| formula | space group | system | theory | remark | defect formation energy [eV] |
|---|---|---|---|---|---|
| Y4InSnC2 | P-6m2 | neutral In interstitial, 32-atom cell, from the pure elements | MACE-MPA-0 (machine-learned potential) | - | 0.05 |
| Tl$_{2}$PbZrS$_{4}$ | C2/c, no. 15 | neutral Li interstitial, 32-atom cell, from the pure elements | optB88-vdW | doubtful: it includes the strain energy of another functional's geometry | 0.07 |
| In$_{3}$Ga$_{4}$AlSb$_{8}$ | Pm, no. 6 | neutral Ga-on-In antisite (site 2 of 3), 32-atom cell, from the pure elements | DFT-HSE06 | doubtful: it includes the strain energy of another functional's geometry | -0.08 |
| CoNi$_{7}$Ge$_{4}$ | Pm, no. 6 | neutral Ni vacancy (site 3 of 7), 24-atom cell, from the pure elements | DFT-r2SCAN | - | 0.48 |
| BeSnPAs | Cc, no. 9 | neutral As vacancy, 32-atom cell, from the pure elements | DFT-r2SCAN | - | 2.11 |
| MgY$_{2}$HfO$_{6}$ | R3, no. 146 | neutral Mg-on-Hf antisite, 40-atom cell, from the pure elements | MACE-MPA-0 (machine-learned potential) | - | 6.46 |
| Y3IrRhPtZn3 | P3 | neutral Y vacancy, 27-atom cell, from the pure elements | optB88-vdW | doubtful: it includes the strain energy of another functional's geometry | 3.62 |
| Hf$_{4}$TaC$_{3}$N$_{2}$ | Cm, no. 8 | neutral N-on-C antisite (next to 5 Hf and 1 Ta), 30-atom cell, from the pure elements | DFT-r2SCAN | - | -1.25 |
| AsP | - | neutral P vacancy in a sheet, 32-atom cell, P-rich | DFT (LDA) | doubtful: it includes the strain energy of another functional's geometry | 1.97 |
| Ti$_{3}$NbPt$_{12}$ | P4/mmm, no. 123 | neutral Pt-on-Ti antisite (site 1 of 2), 32-atom cell, from the pure elements | DFT-r2SCAN | doubtful | 2.77 |
| In5P3Sb2 | C2 | neutral P-on-Sb antisite, 40-atom cell, from the pure elements | DFT-HSE06 | doubtful: it includes the strain energy of another functional's geometry | -0.08 |
| UPb$_{2}$TeO$_{8}$ | P2$_{1}$/c, no. 14 | neutral Te-on-Pb antisite, 24-atom cell, from the pure elements | DFT-PBEsol | - | 2.40 |
| Fe$_{4}$CoNi$_{11}$ | C2/m, no. 12 | neutral Ni-on-Fe antisite (next to 1 Co and 11 Ni), 48-atom cell, from the pure elements | PET-OMat-S (machine-learned potential) | - | 0.38 |
| Mg$_{2}$PbF$_{6}$ | P-31m, no. 162 | neutral F vacancy, 27-atom cell, from the pure elements | MS2 | doubtful: it includes the strain energy of another functional's geometry | 5.97 |
| CsYCdBr6 | P312 | neutral Br interstitial, 27-atom cell, from the pure elements | optPBE-vdW | doubtful: it includes the strain energy of another functional's geometry | 0.28 |
| La2RhNiB2N2 | P-4m2 | neutral N vacancy, 32-atom cell, from the pure elements | DFT-HSE06 | doubtful: it includes the strain energy of another functional's geometry | 3.07 |
| ordered Hf$_{0.75}$Zr$_{0.25}$O$_{2}$ | C2/m, no. 12 | neutral Hf vacancy (site 2 of 2), 36-atom cell, from the pure elements | DFT-HSE06 | - | 18.54 |
| MoNi9Ga2 | P4/mmm | neutral Ga vacancy, 48-atom cell, from the pure elements | rev-vdW-DF2 | doubtful: it includes the strain energy of another functional's geometry | 2.79 |
| Y2Cu7Al | P-4m2 | neutral Cu-on-Al antisite, 40-atom cell, from the pure elements | DFT-r2SCAN | - | 0.89 |
| Li$_{4}$Ca$_{3}$Si$_{2}$N$_{6}$ | C2/m, no. 12 | neutral N interstitial, 30-atom cell, from the pure elements | GAM | doubtful: it includes the strain energy of another functional's geometry | 2.54 |
| Ta$_{3}$Ir$_{5}$ | Cmmm, no. 65 | neutral Ir vacancy (site 1 of 3), 32-atom cell, Ir-rich | DFT (LDA) | doubtful: it includes the strain energy of another functional's geometry | 2.84 |
| In6Al2N5P3 | Cm | neutral In vacancy (site 6 of 6), 32-atom cell, from the pure elements | r2SCAN+SOC | doubtful: it includes the strain energy of another functional's geometry | 5.89 |
| Ga8TeSe5S2 | P3m1 | neutral Se interstitial, 48-atom cell, from the pure elements | HSE06+D3(BJ) | doubtful: it includes the strain energy of another functional's geometry | 0.62 |
| Ba$_{8}$La | I4/mmm, no. 139 | neutral Ba vacancy (next to 11 Ba and 1 La), 27-atom cell, La-rich | WC | doubtful: it includes the strain energy of another functional's geometry | 2.25 |
| La$_{9}$ScSn$_{2}$ | P4/mmm, no. 123 | neutral La vacancy (site 3 of 4), 24-atom cell, from the pure elements | r2SCAN+SOC | doubtful: it includes the strain energy of another functional's geometry | 1.01 |
| Ga3Al3N4As2 | P3m1 | neutral As vacancy (next to 3 Al and 1 Ga), 36-atom cell, from the pure elements | DFT (LDA) | doubtful: it includes the strain energy of another functional's geometry | -0.55 |
| Cd$_{2}$Hg$_{3}$STe$_{4}$ | Cm, no. 8 | neutral Hg vacancy (site 1 of 3), 30-atom cell, from the pure elements | mBEEF | - | 1.67 |
| Ta$_{2}$Sn$_{2}$S$_{7}$Se | P3m1, no. 156 | neutral S-on-Sn antisite (site 2 of 2), 48-atom cell, from the pure elements | r2SCAN+D3(BJ) | - | 3.04 |
| BaInVF6 | P3m1 | neutral V interstitial, 27-atom cell, from the pure elements | WC | doubtful: it includes the strain energy of another functional's geometry | 1.47 |
| Pd8Ga2Ge | Immm | neutral Ga-on-Pd antisite (next to 2 Ga, 2 Ge and 8 Pd), 33-atom cell, from the pure elements | DFT-HSE06 | doubtful: it includes the strain energy of another functional's geometry | -0.68 |
| LaRh$_{2}$GaGe | I4mm, no. 107 | neutral Ga-on-Ge antisite, 25-atom cell, from the pure elements | r2SCAN+SOC | doubtful: it includes the strain energy of another functional's geometry | 0.24 |
| Ti$_{3}$MoSi$_{4}$ | Pm, no. 6 | neutral Ti vacancy (site 1 of 3), 32-atom cell, from the pure elements | MACE-MPA-0 (machine-learned potential) | - | 2.60 |